Simulation summary

[r2SCAN+rVV10] amorphous Al54Y46 oxynitride with 12% N (remark: a learned potential made the glass): mass density ρm = 4.179 g/cm^3, elastic modulus (E) = 122 GPa, mean cationic coordination number ⟨CN⟩ = 5.17, bond length (mean) = 2.095 angstrom, formation energy = -3.26 eV atom⁻¹
[r2SCAN+rVV10] Zr20.9Hf7.9Al5.5O65.8 glass (remark: a learned potential made the glass): mass density ρm = 6.202 g/cm^3, elastic modulus (E) = 148 GPa, mean cationic coordination number ⟨CN⟩ = 6.22, bond length (mean) = 2.090 angstrom, formation energy = -3.61 eV atom⁻¹
[r2SCAN+rVV10] amorphous Zn75In17Sn8 oxide (remark: a learned potential made the glass): mass density ρm = 5.994 g/cm^3, elastic modulus (E) = 96.9 GPa, mean cationic coordination number ⟨CN⟩ = 4.58, bond length (mean) = 2.031 angstrom, formation energy = -1.61 eV atom⁻¹
[r2SCAN+rVV10] germanium-arsenic-selenium glass (22 at.% Ge, 29 at.% As and 49 at.% Se) (remark: a learned potential made the glass): mass density ρm = 4.451 g/cm^3, elastic modulus (E) = 19.6 GPa, average number of nearest neighbors per atom = 2.72, bond length (mean) = 2.423 angstrom, formation energy = -0.0894 eV atom⁻¹
[a learned potential] germanium-silicon-tellurium-selenium glass (33 at.% Ge, 14 at.% Si, 39.2 at.% Te and 13.8 at.% Se): ρ_mass = 4.684 g/cm^3, total atomic number density = 31.76 atoms/nm³, average number of nearest neighbors per atom = 2.973
[r2SCAN+rVV10] silver-germanium-selenium-sulfur glass (19 at.% Ag, 24 at.% Ge, 37 at.% Se and 20 at.% S) (remark: a learned potential made the glass): mass density ρm = 4.895 g/cm^3, elastic modulus (E) = 29.2 GPa, average number of nearest neighbors per atom = 3.46, bond length (mean) = 2.496 angstrom, formation energy = -0.173 eV atom⁻¹
[r2SCAN+rVV10] B15.8Si15Al4.1Zn2.6O62.5 glass (remark: a learned potential made the glass): mass density ρm = 2.277 g/cm^3, elastic modulus (E) = 47.3 GPa, mean cationic coordination number ⟨CN⟩ = 3.62, bond length (mean) = 1.583 angstrom, formation energy = -2.73 eV atom⁻¹
[r2SCAN+rVV10] amorphous In43Ge30Zn27 oxide (remark: a learned potential made the glass): mass density ρm = 5.891 g/cm^3, elastic modulus (E) = 95.0 GPa, mean cationic coordination number ⟨CN⟩ = 4.98, bond length (mean) = 2.022 angstrom, formation energy = -1.73 eV atom⁻¹